Calculated properties

* monoclinic Mg3PdO2(BO3)2 [C2/m]: r2SCAN frequency of the highest phonon mode 1535 1/cm, highest zone-center longitudinal optical phonon frequency 1483 1/cm, centroid of the phonon DOS 513 1/cm, equivalent Debye temperature for the first phonon frequency moment 984 K, width of the largest phonon bandgap 173 1/cm, zero-point energy 95.4 meV atom⁻¹
* tetragonal YbHCl [P4/nmm]: r2SCAN c_v at 298 K 0.254 kJ/(kg K)
* marcasite-type RuTe2 [Pnnm]: HSE06 with spin–orbit coupling undoped electrical conductivity over relaxation time at 600 K 0.00047 ×10¹⁸ per Ω m s, undoped electrical conductivity over relaxation time at 900 K 0.023 ×10¹⁸ per Ω m s
* rhombohedral LaMo3(BO3)4 [R32]: r²SCAN+U rms displacement of La along c at 298 K 0.088 Å, rms displacement of La perpendicular to c at 298 K 0.086 Å, rms displacement of Mo along c at 298 K 0.079 Å, rms displacement of Mo perpendicular to c at 298 K 0.062 Å, rms displacement of B along c at 298 K 0.091 Å, rms displacement of B perpendicular to c at 298 K 0.073 Å